DFT results

When a (010) slab of UAs2 (uranium diarsenide) (Pnma) (d_slab = 5.7 Å) is calculated with CHGNet 0.3.0 (machine-learned potential), the E_surf is 0.89 J/m^2.
We ran r2SCAN on a (11-20) slab of CaLaPd4Ga2 (P-6m2) (d_slab = 10.9 Å) (remark: doubtful) and found that its density of states N(E) averaged over approximately E_F ± 0.2 eV is 0.535 states/eV per atom.